Calculated properties

## ordered PbGeS₀.₅Te₁.₅ (space group #160)
r2SCAN+rVV10 results
E_f: -0.28 eV per atom

## Sn₂TiTe₆ (tin titanium telluride) (space group #148)
rVV10 results
remark: doubtful: it relaxed to a cell whose proportions differ from the given one's by over 8%
E_f: -0.26 eV per atom

## AsHfMgP (space group #10)
PET-OMat-S (machine-learned potential) results
E_f: -0.82 eV per atom

## SrBi2S4 (space group Cmcm)
DFT-PBEsol results
E_f: -0.92 eV per atom

## ordered In₀.₄Ga₀.₂Al₀.₄P (space group #119)
DFT (LDA) results
E_f: -0.41 eV per atom

## Tl₂LiYI₆ (thallium lithium yttrium iodide) (space group #225)
SevenNet-0 (machine-learned potential) results
E_f: -1.16 eV per atom

## CdMgS2 (space group P4/mmm)
PBEsol+SOC results
E_f: -0.99 eV per atom

## La₂MnO₄ (lanthanum manganese oxide) (space group #139)
DFT-r2SCAN results
remark: not the ground state
E_f: -3.13 eV per atom

## ordered Ga₀.₇₅Al₀.₂₅As₀.₂₅Sb₀.₇₅ (space group #156)
r2SCAN+SOC results
E_f: -0.26 eV per atom

## Y₂GaGe (yttrium gallium germanide) (space group #38)
DFT-PBEsol results
E_f: -0.88 eV per atom

## KInO₂ (potassium indium oxide) (space group #164)
MS2 results
E_f: -1.67 eV per atom

## Pt-Au-Ag compound PtAuAg₂ (space group #187)
DFT-PBEsol results
E_f: -0.04 eV per atom

## TaMo3C2N2 (space group P3m1)
DFT-r2SCAN results
E_f: -0.38 eV per atom

## CsAgO2 (space group Pmmm)
DFT-PBEsol results
E_f: -0.64 eV per atom

## ScLa2Zn3 (space group P4/mmm)
DFT-HSE06 results
E_f: -0.32 eV per atom

## K₄O₃Pd₂S₃ (space group #8)
SevenNet-l3i5 (machine-learned potential) results
E_f: -0.63 eV per atom

## BrCl₃Cs₂Sn (space group #107)
DFT-r2SCAN results
E_f: -1.78 eV per atom

## Ta-V-Pt compound TaVPt₆ (space group #65)
rSCAN results
remark: doubtful: it includes the strain energy of another functional's geometry
E_f: -0.63 eV per atom

## CdPb₃S₂Se₂ (space group #160)
DFT (LDA) results
E_f: -0.65 eV per atom

## Li2CdSnSeSTe2 (space group Cm)
DFT-PBEsol results
E_f: -0.65 eV per atom

## MgTi2Ta (space group Cmmm)
DFT-PBEsol results
E_f: 0.08 eV per atom

## ordered In₀.₅Al₀.₅P₀.₅As₀.₅ (space group #160)
SG4 results
E_f: -0.27 eV per atom

## Hg₃S₂Te (space group #44)
DFT (LDA) results
remark: doubtful: it includes the strain energy of another functional's geometry
E_f: -0.21 eV per atom

## BiO₂SSc (space group #99)
DFT-HSE06 results
remark: doubtful: it includes the strain energy of another functional's geometry
E_f: -2.07 eV per atom

## Ag₃B (silver boride) (space group #182)
PET-OMAD-S (machine-learned potential) results
remark: doubtful: it relaxed to a cell whose proportions differ from the given one's by over 8%
E_f: 0.49 eV per atom

## GeS₄SbSc (space group #160)
rVV10 results
E_f: -0.95 eV per atom

## Y-Sc-Ir-Zn compound YScIrZn (space group #216)
r2SCAN-L results
E_f: -0.68 eV per atom

## BaCu₂GeSe₄ (space group #23)
PET-MAD-S 1.6+D3(BJ) (machine-learned potential) results
E_f: -0.81 eV per atom

## BaAl₂ZrO₆ (barium aluminum zirconium oxide) (space group #164)
DFT-PBEsol results
E_f: -2.94 eV per atom

## Cd4MgSeTe4 (space group I-4m2)
SOGGA results
E_f: -0.44 eV per atom

## ordered Zn₀.₅Hg₀.₅Te (space group #156)
DFT (LDA) results
remark: doubtful: it includes the strain energy of another functional's geometry
E_f: -0.20 eV per atom

## AuZn₂AlTe₄ (gold zinc aluminum telluride) (space group #121)
rVV10 results
E_f: -0.33 eV per atom